When BAs (001) with a NbGa$_3$ overlayer is calculated with r²SCAN, the interfacial energy per unit area (γ$_{int}$) is 1.22 J/m2. We ran r²SCAN on a Zr$_3$Co gate on a-Al$_2$O$_3$ (remark: a learned potential made the glass) and found that its separated-electrode WF is 3.347 eV and its unrelaxed interfacial separation energy per unit area is 3.533 J/m2. We ran r²SCAN+rVV10 on CuAlSe$_2$ (103) [I$\bar{4}$2d]/AgAlS$_2$ (103) [I$\bar{4}$2d], lattice match 2 (remark: not checked against measurements) and found that its valence band lineup (CuAlSe$_2$ measured from AgAlS$_2$) is 1.18 eV and its conduction band lineup (CuAlSe$_2$ measured from AgAlS$_2$) is 0.18 eV. We ran r²SCAN+rVV10 on Im-3m Nb(110) on Im-3 IrP3(110) and found that its closest atomic contact across the interface is 2.36 Å and its interfacial dipole shift is -0.31 eV. We ran HSE on C54-TiSi$_2$(311)/Si(111) interface with Sb substituted for Si (1.3 × 10¹⁴ atoms per square centimeter) (remark: an idealized interface; the same calculation in r2SCAN failed its lab check) and found that its electron barrier height is 0.28 eV and its p-type Schottky barrier height is 0.87 eV. We ran r²SCAN+rVV10 on an YB$_4$ (100) [P4/mbm]/ZrGe (001) [Pnma] stack and found that its work of interfacial separation is 2.98 J/m2, its closest atomic contact across the interface is 2.36 Å and its contact potential difference is -0.01 eV. We ran r²SCAN+rVV10 on a PdCoO$_2$ (0001) [R$\bar{3}$m]/YbPd (111) [Pm$\bar{3}$m] stack and found that its work of interfacial separation is 4.49 J/m2, its closest atomic contact across the interface is 2.21 Å and its contact potential difference is 5.33 eV. We ran HSE06 + spin-orbit coupling on the AlAs$_{0.75}$P$_{0.25}$/In$_{0.3125}$Al$_{0.6875}$P interface grown on GaAs(001) and found that its conduction band lineup (In$_{0.3125}$Al$_{0.6875}$P measured from AlAs$_{0.75}$P$_{0.25}$) is -0.022 eV, its valence band lineup (AlAs$_{0.75}$P$_{0.25}$ measured from In$_{0.3125}$Al$_{0.6875}$P) is 0.168 eV, its calculated band gap E$_g$ of AlAs$_{0.75}$P$_{0.25}$ is 1.941 eV and its calculated band gap E$_g$ of In$_{0.3125}$Al$_{0.6875}$P is 2.087 eV. When MoTeS on WTeS is calculated with r²SCAN+rVV10 with HSE06 band edges (remark: this method failed a lab check: barrier for holes), the valence band lineup (WTeS measured from MoTeS) is 0.178 eV. When LaCuOS (102) [P4/nmm]/Cu$_2$GeSe$_3$ (010) [Cc] is calculated with r²SCAN+rVV10 with HSE06 band edges, the valence band lineup (LaCuOS measured from Cu$_2$GeSe$_3$) is -0.10 eV and the conduction band lineup (LaCuOS measured from Cu$_2$GeSe$_3$) is 2.28 eV. When a Ta$_5$Si$_3$ (101) [I4/mcm]/Cs$_2$PtC$_2$ (10$\bar{1}$0) [P$\bar{3}$m1] stack is calculated with r²SCAN+rVV10, the closest atomic contact across the interface is 2.18 Å and the interfacial dipole shift is 3.55 eV. When a NbSb$_2$ (20$\bar{1}$) [C2/m]/Gd$_2$O$_3$ (110) [Ia$\bar{3}$] stack is calculated with r²SCAN+rVV10 (remark: this method failed a lab check: work of separation), the work of interfacial separation is 0.77 J/m2.